Simulation summary

Within GFN1-xTB (tight binding), TlGa3Al2As6 (P3m1) is found to have a mean atomic volume of 24.8 A^3/atom. Cu5InSb (copper indium antimonide) (P4/mmm) was studied in BEEF-vdW, where its E_f equals 0.11 eV atom⁻¹. intermetallic NbVRh4Sn2 (Cmmm) was studied in WC (remark: not the ground state; doubtful: it includes the strain energy of another functional's geometry), where its excess enthalpy over a mechanical mixture of I4/mmm VRh2Sn and I4/mmm NbRh2Sn equals 1.652 meV/atom. Zn2MgC3N6 (C2/m) was studied in GGA-PBEsol (remark: doubtful: it relaxed to a cell whose proportions differ from the given one's by over 8%), where its CBM effective mass equals 0.78 m_0. Cs2TeCl4IBr (I4mm) was studied in mBEEF, where its mean atomic volume equals 38.0 A^3/atom. ordered Y2Se2.5S0.5 (P-1) was studied in LDA (remark: doubtful: it includes the strain energy of another functional's geometry), where its E_f equals -1.94 eV atom⁻¹. Within SevenNet-0 (machine-learned potential), L12 NiPt3 (Pm-3m) is found to have a lowest optical phonon frequency at Γ (imaginary shown as negative) of 81.78 1/cm. Within HSE, intermetallic Ti3Ir2Pt (P4/mmm) (+1.2% (001) biaxial strain) (remark: doubtful) is found to have an E_strained − E_unstrained of 5.132 meV/atom. MgCd4Hg3S8 (magnesium cadmium mercury sulfide) (P3m1) was studied in GGA-PBEsol, where its bulk modulus B_0 equals 60 GPa. Within PBE0, YCrF6 (yttrium chromium fluoride) (R-3) (-4.5% biaxial (0001) strain at constant perpendicular cell length) is found to have a magnetization M of 0.38 μ_B/atom. Within r²SCAN, HfSi5C4Ge2 (P3m1) is found to have an E_f of 0.12 eV atom⁻¹. Cd4HgS4Se (R3m) was studied in r²SCAN, where its CBM effective mass equals 0.09 m_0.